DFT results

Within r²SCAN+rVV10, F-covered cubic TaN(100) at a coverage of 20.8 F atoms/nm², starting from the clean surface (0.77 nm² cell) (remark: a rebuilt layer, which a real surface needn't reach; from a provisional projection; r2SCAN+rVV10's magnetism here may be an artefact; the slab may be too thin; the starting surface has a lower form) is found to have a mean F-Ta ICOHP (added F bonded to 2 Ta, with at least one of those over 0.6 Å above it) of -3.91 eV and a mean F-Ta bond order ICOBI (added F bonded to 2 Ta, with at least one of those over 0.6 Å above it) of 0.37.